Vacancy-assisted diffusion of substitutional La on Sn sites in rutile stannic oxide (5- charge state) was studied in HSE06 (remark: The guest and the vacancy have formal charges of one sign, so they may repel, and be kept together only by the definition; this method missed its lab check), where its migration energy along the [0 0 1] direction equals 3.52 eV. Within CCSD(T) embedded in RPA+, N migration by the interstitial mechanism in ZnS (zinc-blende, charge +1, unpaired electrons: 2) (remark: If the spin changes on the way, to 0 unpaired electrons, the barrier in r2SCAN could be as low as 1.32 eV; If the spin changes on the way, to 0 unpaired electrons, the barrier in HSE06 could be as low as 1.35 eV; In r2SCAN, in the smaller cell, this record's own spin lies at only 1.59 eV at the highest saddle of the path with 0 unpaired electrons; this method missed its lab check) is found to have a barrier to long-range migration in 3D of 2.03 eV.